First-principles data

* tetragonal TaRh5Ga4(110) surface [P4/mmm], 8.3 Å slab: r²SCAN vacuum work function 4.8 eV
* Sc5Ru4Rh [P4/mmm], (101) surface, 9.3 Å film: r²SCAN vacuum work function 3.5 eV
* PtAuBi2 [R-3m], (11-20) surface, 4.0 Å film: HLE17 vacuum work function 4.8 eV
* zirconium disulfide (ZrS2), film with its surfaces parallel to the (001) planes, thickness ~13 Å, Te replacing the outermost S atoms: r²SCAN vacuum work function 5.2 eV
* cubic RuCuAl2(110) surface [Fm-3m], 6.3 Å slab: GGA-PBEsol vacuum work function 4.8 eV
* tetragonal TiIrCoGe(100) surface [I-4m2], 7.7 Å slab: mBEEF vacuum work function 4.5 eV
* Zr2TiPdTe8, neutral antisite Ti on the Zr sublattice (site 1 of 2) in a sheet, cell size N_atoms = 36: r²SCAN vacuum work function 4.8 eV
* TiPt2Al, (110) film, about 8 Å thick: mBEEF vacuum work function 4.8 eV
* orthorhombic ordered ZrIn0.5Al0.5(110) surface [Pmmm], 7.5 Å slab: r²SCAN vacuum work function 4.1 eV
* scandium arsenide (ScAs), film with its surfaces parallel to the (001) planes, thickness ~14 Å, Lu replacing the outermost Sc atoms: N12-SX (remark: doubtful) vacuum work function 4.0 eV
* Cu7Al3 [C2/m], (110) surface, 14.3 Å film: HSE (remark: doubtful: the cells may differ in a second way, such as a distortion that only some of them made, so their differences needn't come from the stated change) vacuum work function 4.5 eV
* orthorhombic Pd5Te(010) surface [Cmmm], 11.5 Å slab: r²SCAN vacuum work function 4.7 eV
* titanium disulfide (TiS2), Zr replacing Ti in a sheet, site fraction 1/12: rev-vdW-DF2 (remark: doubtful) vacuum work function 5.9 eV
* monoclinic Ag5Cu(010) surface [Cm], 4.2 Å slab: GGA-PBEsol (remark: doubtful) vacuum work function 4.5 eV
* hexagonal Ta3S4(0001) surface [P6_3/m], 8.3 Å slab: HSE (remark: doubtful) vacuum work function 4.1 eV
* SrIrSi [P4/nmm], (100) surface, 8.2 Å film: HSEsol vacuum work function 3.3 eV
* orthorhombic TiCoAs(010) surface [Pnma], 5.5 Å slab: r²SCAN+rVV10 vacuum work function 4.4 eV
* cubic CuTeSe(001) surface [P2_13], 12.6 Å slab: GGA-PBEsol vacuum work function 4.8 eV
* tetragonal MoNi2Si2(100) surface [P4/mbm], 13.4 Å slab: LDA vacuum work function 5.4 eV
* theta-CuGa2(001) surface, 17.3 Å slab: HSE vacuum work function 4.7 eV
* Ti4In2C [I41/amd], (001) surface, 12.7 Å film: LDA vacuum work function 4.2 eV
* AuAg3 [C2/m], (010) surface, 8.6 Å film: GGA-PBEsol vacuum work function 4.5 eV
* orthorhombic Sr2In3(100) surface [Fdd2], 5.6 Å slab: HSE vacuum work function 3.0 eV
* trigonal Nb3W2Mo4(10-10) surface [P-3m1], 3.9 Å slab: r²SCAN+SOC vacuum work function 4.1 eV